DFT results

| formula | space group | theory | D(E) averaged from about 0.4 eV below to about 0.4 eV above E_F [states/eV per atom] |
|---|---|---|---|
| cobalt nickel silicide (Co3NiSi8) | Pm-3m, no. 221 | PBEsol | 0.280 |
| Cr3Si-type Mo3Os | - | PBE | 0.936 |